DFT results

We ran r²SCAN on monoclinic GeSi3TaW [Cm] and found that its ρ_calc is 10.06 g/cm^3, its average distance from each atom to its closest neighbor is 2.637 Å, its lattice parameter a is 8.673 Å, its lattice constant b is 3.269 Å, its lattice constant c is 6.552 Å and its conventional-cell β is 112.0 degrees.
We ran GGA-PBEsol on tetragonal NZr2 [P4_2/mnm] and found that its ρ_calc is 6.917 g/cm^3, its average distance from each atom to its closest neighbor is 2.249 Å, its lattice parameter a is 5.367 Å, its lattice constant c is 3.274 Å and its average bond length from Zr to its 3 closest atoms is 2.251 Å.
We ran GGA-PBEsol on Cd2MgZnTe4 [I-4] (1 + 1 superlattice) and found that its ρ_calc is 5.297 g/cm^3, its average distance from each atom to its closest neighbor is 2.699 Å, its lattice parameter a is 6.368 Å, its lattice constant c is 12.75 Å, its average bond length from Zn to its 4 closest atoms is 2.638 Å and its average bond length from Mg to its 4 closest atoms is 2.779 Å.
When trigonal LiGaO2 (lithium gallate) [P3m1] is calculated with GGA-PBEsol, the ρ_calc is 4.182 g/cm^3, the average distance from each atom to its closest neighbor is 1.837 Å, the lattice parameter a is 3.119 Å, the lattice constant c is 5.122 Å and the average bond length from Li to its 4 closest atoms is 1.934 Å. In the lab, LiGaO2 (orthorhombic, point group mm2, Pna21) shows a density of 4.187 g/cm³ (single crystal).
When orthorhombic BiK2La2Sb [Pmm2] (2/2 superlattice) is calculated with GGA-PBEsol, the ρ_calc is 5.346 g/cm^3, the average distance from each atom to its closest neighbor is 3.323 Å, the lattice parameter a is 4.700 Å, the lattice constant b is 5.145 Å, the lattice constant c is 17.65 Å and the average bond length from Bi to its 9 closest atoms is 3.486 Å.
When monoclinic AlBGaP4Sc [Pm] (1/1 superlattice) is calculated with GGA-PBE, the ρ_calc is 2.991 g/cm^3, the average distance from each atom to its closest neighbor is 2.211 Å, the lattice parameter a is 5.912 Å, the lattice constant b is 3.704 Å, the lattice constant c is 7.007 Å and the conventional-cell β is 90.62 degrees.
When monoclinic MnSTe [P2/m] is calculated with rev-vdW-DF2, the ρ_calc is 5.678 g/cm^3, the average distance from each atom to its closest neighbor is 2.430 Å, the lattice parameter a is 6.086 Å, the lattice constant b is 3.394 Å, the lattice constant c is 6.100 Å and the conventional-cell β is 95.10 degrees.
We ran GGA-PBE on rock salt strontium sulfide [Fm-3m] and found that its ρ_calc is 3.569 g/cm^3, its average distance from each atom to its closest neighbor is 3.031 Å, its lattice parameter a is 6.062 Å and its average bond length from S to its 6 closest atoms is 3.031 Å. As measured, it has a density of 3.643 g/cm³ and a = 6.02 Å (cubic).